We ran r2SCAN+rVV10 on H₂O₂ adsorption on OH- and H-covered Si(100)-2×1, one OH and one H per dimer, all OH on the same side of the row (non-dissociative adsorption, θ = 0.85 nm⁻²) (remark: not checked against measurements; at best metastable, as a reacted form is lower in r2SCAN+rVV10) and found that its adsorption energy (negative if bound) is -0.78 eV.
When HI on hydroxylated anatase TiO₂(001) with 4.7 terminal OH per nm² (non-dissociative adsorption, θ = 0.78 nm⁻²) is calculated with r2SCAN+rVV10 (remark: not checked against measurements; the real surface's reconstruction is left out; at best metastable, as a reacted form is lower in r2SCAN+rVV10), the adsorption energy (negative if bound) is -0.36 eV.
We ran RPBE on atomic N adsorbed on θ-TaN(0001), with a full layer of NH in the places of the next N (surface coverage 1.12 /nm²) (remark: not checked against measurements; an idealized termination; a bond of the surface opens) and found that its adsorption energy (negative if bound) is -3.38 eV and its energy of adsorption from half an isolated N₂ molecule is 1.69 eV.
When EtSH adsorbed on Si0.5Ge0.5(100), with OH on each dimer's Si and H on its Ge, on alternate sides of the row (non-dissociative adsorption, θ = 0.82 nm⁻²) is calculated with RPBE-D3//r2SCAN+rVV10 (remark: not checked against measurements; one random arrangement of the alloy), the adsorption energy (negative if bound) is -0.53 eV.